Calculated properties

- InCu<sub>3</sub>Mg<sub>4</sub> (P4/mmm): vdW-DF-C09 formation energy -0.04 eV per atom
- Zr<sub>2</sub>Hf (P6/mmm): HSE06 volume 22.7 Å³ per atom